First-principles data

[HSE06 hybrid DFT] polar orthorhombic hafnium oxide (Pca21), fluorine–yttrium complex (F_O–Y_Hf), charge +1, spin 1/2, on the O site with 3 Hf at a mean 2.10 Å, about C1 symmetry, nucleus: O with 3 Hf at 2.04 to 2.28 Å, 2.39 Å from the atom with the most spin (remark: the electron may be partly the host's own): ¹⁷O isotropic hyperfine coupling constant = -34.3 MHz, ¹⁷O anisotropic HFCC A_aniso (A∥ = A_iso + 2A_aniso) = -41.0 MHz, ¹⁷O quadrupole coupling constant = -4.06 MHz, quadrupolar asymmetry parameter η_Q = 0.52, ∫(ρ↑ − ρ↓) dV over the atom's Voronoi cell = 0.248 electrons, site-projected net spin of s character (PAW sphere) = 0.006 electrons
[r²SCAN on HSE06 geometries] monoclinic zirconia, fluorine–yttrium complex (F_O–Y_Zr), charge -1, spin 1/2, on the O site with 3 Zr at a mean 2.09 Å, about C1 symmetry, nucleus: O with 4 Zr at 2.14 to 2.30 Å, 2.14 Å from the atom with the most spin (remark: in a test radical the isotropic part was over 25% off the all-electron value): ¹⁷O isotropic hyperfine coupling constant = -4.22 MHz, ¹⁷O anisotropic HFCC A_aniso (A∥ = A_iso + 2A_aniso) = -6.17 MHz